r2SCAN predicts that reznitskyite (VMgCaO4F) (remark: without LO-TO splitting) has a highest zone-center phonon of 895 cm-1. r2SCAN predicts that the Fe 2p core level of Ti4FeS8 (No. 12) (reference: LaFePO, in space group 129) has a binding energy from the Fermi level of 706.92 eV, a binding energy shift of 0.12 eV, an initial state part of the shift of 0.66 eV and a screening part of the shift of -0.54 eV. r2SCAN+rVV10 gives Rb4La3YS8 (R-3m) a mean phonon frequency (Rb) of 81 cm-1, a mean phonon frequency (La) of 114 cm-1, a mean phonon frequency (Y) of 138 cm-1 and a mean phonon frequency (S) of 201 cm-1. r2SCAN predicts that Zn3BeS4 (P-43m) (at 300 K) has a frequency below which heat is carried (50%) of 56 cm-1 and a frequency below which heat is carried (90%) of 112 cm-1. r2SCAN gives Ag2MgGeS4 (I-4) (remark: signs depend on the cell's orientation) a second-harmonic coefficient (d14) of 10.1 pm/V and a second-harmonic coefficient (d31) of -4.05 pm/V. HSE06 + spin-orbit coupling gives electrons in Ga2Ag2Se3S (No. 5) a Seebeck coefficient at 900 K (doping 1e+18 per cm³) of -392 μV/K, a Seebeck coefficient at 900 K (doping 1e+19 per cm³) of -204 μV/K and a Seebeck coefficient at 900 K (doping 1e+20 per cm³) of -71 μV/K. r2SCAN predicts that SrMg2V2O8 (I41cd) (remark: signs depend on the cell's orientation) has a piezoelectric stress coefficient (e15) of -0.26 C/m², a piezoelectric stress coefficient (e31) of -0.26 C/m² and a piezoelectric stress coefficient (e33) of -0.61 C/m². r2SCAN + spin-orbit coupling gives electrons in BiY3O6 (No. 36) a Seebeck coefficient at 600 K (doping 1e+18 per cm³) of -603 μV/K, a Seebeck coefficient at 600 K (doping 1e+19 per cm³) of -406 μV/K, a Seebeck coefficient at 600 K (doping 1e+20 per cm³) of -216 μV/K and a Seebeck coefficient at 600 K (doping 1e+21 per cm³) of -73 μV/K.